Calculated properties

HSE06 (partly with r2SCAN force constants) + T-matrix predicts that O_C in 3C-SiC (defect charge of +2) (remark: not checked against measurements; the defect's scattering is probably a little low; a weak resonance can come from the cell's size) has a resonance frequency for phonon scattering of 6.1 THz. HSE06 (partly with r2SCAN force constants) + T-matrix gives In_Al in alpha-Al2O3 (R-3c, rhombohedral) (uncharged) (remark: not checked against measurements) a resonance frequency for phonon scattering of 4.2 THz. r2SCAN + T-matrix predicts that N_i in zincblende GaAs (F-43m, cubic) (defect charge of -1) (remark: not checked against measurements; the defect's scattering is probably a little low; a weak resonance can come from the cell's size; rough, as an atom is too loosely held to be harmonic) has a resonance frequency for phonon scattering of 1.3 THz. PBEsol (partly with r2SCAN force constants) + T-matrix gives B_Ge in diamond-cubic Ge (defect charge of -1) (remark: not checked against measurements; from a small supercell, whose images affect the defect strongly; the host's gap nearly or wholly closes in this functional) a resonance frequency for phonon scattering of 3.5 THz. HSE06 (partly with r2SCAN force constants) + T-matrix predicts that F_i in B1 MgO (defect charge of -1) (remark: not checked against measurements; the defect's scattering is probably a little low; a weak resonance can come from the cell's size) has a resonance frequency for phonon scattering of 1.9 THz. r2SCAN + T-matrix predicts that Mo_Al in w-AlN (q = +1, 2 unpaired spins) (remark: not checked against measurements; the defect's scattering is probably a little low; a weak resonance can come from the cell's size; leaves out scattering by the defect's spin or reorientation) has a resonance frequency for phonon scattering of 3.1 THz. HSE06 (partly with r2SCAN force constants) + T-matrix predicts that Sc_Si in β-Si3N4 (defect charge of -1) (remark: not checked against measurements; the defect's scattering is probably a little low; a weak resonance can come from the cell's size; this method makes the pure crystal's conductivity far too high) has a resonance frequency for phonon scattering of 4.8 THz. r2SCAN + T-matrix predicts that N_i in diamond (C) (defect charge of -1) (remark: not checked against measurements) has a resonance frequency for phonon scattering of 10 THz. r2SCAN + T-matrix gives B_As in cubic InAs (F-43m, cubic) (defect charge of -2) (remark: not checked against measurements; the defect's scattering is probably a little low; a weak resonance can come from the cell's size; the host's gap nearly or wholly closes in this functional) a resonance frequency for phonon scattering of 2.4 THz. PBEsol (partly with r2SCAN force constants) + T-matrix predicts that Pt_Ge in zincblende Ge0.5Si0.5 (modeled as ordered, uncharged defect) (remark: not checked against measurements; rough, as its electronic state depends on the k-points; the real, disordered material conducts heat much less well; rough, as an atom is too loosely held to be harmonic; the force constants are rough) has a resonance frequency for phonon scattering of 0.65 THz. PBEsol (partly with r2SCAN force constants) + T-matrix gives Sn_Ga in wurtzite GaN (P6_3mc, hexagonal) (defect charge of +1) (remark: not checked against measurements; the defect's scattering is probably a little low; a weak resonance can come from the cell's size) a resonance frequency for phonon scattering of 3.7 THz. PBEsol (partly with r2SCAN force constants) + T-matrix gives Hf on Ge's site in rutile GeO2 (P42/mnm) (neutral) (remark: not checked against measurements) a resonance frequency for phonon scattering of 1.7 THz. r2SCAN + T-matrix gives S on O's site in ZnInGaO4 (R3m) (ordered model, (1 Ga + 3 Zn)-coordinated O site, neutral) (remark: not checked against measurements; the real, disordered material conducts heat much less well) a resonance frequency for phonon scattering of 2.5 THz.